AgIr₃O₈ (#71), (101)-oriented surface | DFT (r2SCAN) | surface energy 1.11 J/m2